Computed values

[r2SCAN with half a core hole] amorphous InGaZnO4, O atom (neighbours Ga at 1.90 Å (which has 4 O), Zn at 2.14 Å (4 O), In at 2.18 Å (4 O), Zn at 2.22 Å (4 O); 2.51 Å from the defect) at an O vacancy (charge +2; the missing O was bonded to 1 Ga and 3 Zn; nearest metals Zn at 2.1 Å, Zn at 2.1 Å, Ga at 2.1 Å, Zn at 2.3 Å and Ga at 3.1 Å), 1 eV broadening, energy scale calibrated to ZnO's measured peak (remark: not checked against measurements; a learned potential made the glass): absolute height of the 1st of 3 peaks in the oxygen K-edge absorption spectrum = 1.24 Mb, absolute height of the 2nd of 3 peaks in the oxygen K-edge absorption spectrum = 1.24 Mb, O K-edge XANES peak cross-section (peak 3 of 3) = 0.52 Mb